First-principles data

| Compound | Space group | System | Functional | Remark | Result |
|---|---|---|---|---|---|
| AlI3Rb | P21/c, #14 | (011) slab | r²SCAN+rVV10 | - | ionization potential 5.39 eV |
| Cu2GeS2Se | Cc, #9 | - | HSE | - | calculated Eg 1.05 eV |
| CoMg3O36V16 | I4, #79 | - | r²SCAN+U | - | G 36 GPa; Young's modulus (Y) 93 GPa |
| Cu5Ge2Se7 | C2, #5 | - | r²SCAN | - | G 28 GPa; Young's modulus (Y) 74 GPa |
| KMg4O12P3 | P-1, #2 | - | r²SCAN | - | G 53 GPa; Young's modulus (Y) 134 GPa |
| SrMg | Pm-3m | (321) surface | r²SCAN+rVV10 | - | E_vac − EF 2.80 eV |
| GeMg31P32Ru32 | Cm, #8 | - | r²SCAN | - | mean atomic volume 14.6 Å³ per atom |
| CrGe2Ni9 | P4/mmm, #123 | - | r²SCAN | - | formation energy -0.15 eV atom⁻¹ |
| AlCoFe6 | P4/mmm, #123 | - | r²SCAN | - | elongation of the equilibrium morphology 1; flatness of the equilibrium crystal shape 1.06; weighted surface energy of the Wulff shape 2.47 J/m^2; formation energy ΔEf for a 5 nm crystallite 0.088 eV atom⁻¹; Wulff shape sphericity Ψ 0.97 |
| Cu9Sn4Sr | I4/mcm, #140 | (110) slab | r²SCAN | - | surface formation energy 1.08 J/m^2 |
| TiSi2-type Ge2Ti | - | (001) slab | LDA | - | surface formation energy 1.88 J/m^2 |
| K6CdBr8 | Fm-3m | - | r²SCAN+rVV10 | - | electron self-trapping energy 0.69 eV; separation between the self-trapped electron level and the bottom of the conduction band 2.16 eV |
| KNd2NbO6 | P21/c | (011) surface, against: TiO2 | r²SCAN+rVV10 | about 0.7 eV more on a face of like energy; 4f levels left out | ionisation potential from a semi-local functional 4.11 eV; electron affinity at the semilocal level -0.05 eV |
| BiO4Sc | P2/c, #13 | - | r²SCAN+rVV10 | - | energy separation to the next conduction band at the CBM 1.57 eV; smallest energy separation to the next band among states near the valence band maximum 0.00 eV; hole effective mass in the lightest direction 1.86 m0; hole effective mass in the heaviest direction 5.14 m0; depth of the highest opposite-spin valence state below the valence band maximum 0.00 eV; VB1–VB2 splitting at the VBM 0.21 eV |
| Co3W | P-6m2, #187 | (11-20) slab | r²SCAN | - | surface formation energy 2.17 J/m^2 |
| AlGa2Ti | P4/mmm, #123 | (111) slab | r²SCAN | on (111), next to Ti | Ea(CH4(g) dissociative adsorption, r2SCAN) 1.371 eV; TS energy for CH4 bond scission calculated with the r2SCAN meta-GGA 1.37 eV |
| Hg11Mg4MoSe16 | Fmm2, #42 | - | r²SCAN+rVV10 | - | mean atomic volume 28.0 Å³ per atom |
| F7IXe | I4/m, #87 | (123) slab | r²SCAN+rVV10 | - | surface formation energy 0.18 J/m^2 |
| CuGe16O48Sr15 | I4mm, #107 | - | r²SCAN | - | formation energy -2.35 eV atom⁻¹ |
| As5SSc6 | C2/m, #12 | (10-1) slab | r²SCAN | - | E_vac − EF 3.83 eV |
| O6V2Zn | Pbcn, #60 | neutral vacant vanadium site (Va_V) | r²SCAN+U | - | change in net magnetic moment per vacancy 1 μ_B |
| Ag3Al8Cu4LiTe16 | I-4, #82 | - | HSEsol | - | formation energy -0.52 eV atom⁻¹ |
| Co24Pt5 | I-43m, #217 | - | r²SCAN | - | total magnetic moment per atom 1.61 Bohr magnetons per atom |
| Zn4TeS3 | P-43m | - | HSE | - | calculated minimum direct band gap 2.31 eV |
| MgN2Zn2 | P-3m1, #164 | - | r²SCAN | - | G 66 GPa; Young's modulus (Y) 172 GPa |
| Mg5N8Ta3 | R-3m, #166 | - | r²SCAN+rVV10 | - | mean atomic volume 10.3 Å³ per atom |
| BiGeTe3 | R-3 | - | r²SCAN+rVV10 | - | crystallographic density Dx 6.51 g/cm3; energy above the lowest-energy combination of other phases -30 meV atom⁻¹; cohesive energy per atom 3.02 eV atom⁻¹ |
| Ba2MgO3 | C2/c, #15 | - | r²SCAN+U ΔSCF, scaled to measurement | - | predicted lowest Ce³⁺ 4f → 5d excitation energy 3.04 eV |
| CsBaVSe4 | P21/m | - | HSE | - | calculated Eg 1.90 eV |
| Au2BaPd3 | P6/mmm, #191 | (21-31) slab | r²SCAN | - | E_vac − EF 4.08 eV |
| O3SiSn | R-3, #148 | - | HSE | - | calculated Eg 2.34 eV |
| BeS5Zn4 | I-4, #82 | - | r²SCAN+rVV10 | - | formation energy -1.02 eV atom⁻¹ |